Compound, Space group, Theory, Position of the reflectivity dip [nm], dip reflectance [%]
YFeCoB2, I-4m2, r²SCAN, 440, 30
NiRhAs, No. 129, r²SCAN, 510, 49
Sc2WRh5B2, No. 127, r²SCAN, 570, 44
Sc2CoZn, No. 123, r²SCAN, 410, 41
Ti5Ir4Zn, No. 123, r²SCAN, 480, 46
Sc3ZrRu2, No. 123, r²SCAN, 400, 43
LaCu4, No. 139, r²SCAN, 460, 51
BaMg2PtSi, I4mm, r²SCAN, 440, 46